crystal; symmetry; system; functional; result
AgCu2Sn; No. 31; biaxial ε_∥ = -1%, (001) plane; PBE+rVV10L; theoretical band gap E_g 0.00 eV
Ge2InSbTe5; No. 160; at the lattice parameters of Ge2BiSbTe5; rev-vdW-DF2; "mean distance to the closest neighbouring atom 2.938 Å; average distance from the In site to its 6 nearest neighbors 3.054 Å"